(112̄0) CCrMoN surface in #156, 4.2 Å film / LDA (remark: doubtful: it includes the strain energy of another functional's geometry) / surface energy 3.1 J/m²
NbP₂Ta in #8, neutral Ta self-interstitial, 24-atom cell / r²SCAN / largest shift of a host atom 1.517 Å
(111) In₃Lu surface in #221, 5.2 Å film / SCAN (remark: doubtful) / density of states within about 0.2 eV of the Fermi level 0.741 states/eV per atom
(100) PtRu₃ surface in #44, 4.1 Å film / r²SCAN / work function 4.6 eV
(100) F₄FeLi surface in #65, 9.7 Å film / PBEsol (remark: not the ground state) / largest spin moment on one atom 3.975 μB
(112̄0) As₄Ga₅P surface in #160, 8.1 Å film / r2SCAN+D3(BJ)-ATM / ionization energy 5.3 eV
TaNbC2 in P-6m2, (11-20) surface, 9.1 Å film / PW91 (remark: doubtful: it includes the strain energy of another functional's geometry) / surface energy 2.5 J/m²
(001) GeO₄Sn surface in #14, 7.4 Å film / RPBE (remark: doubtful: it includes the strain energy of another functional's geometry) / surface energy 1.1 J/m²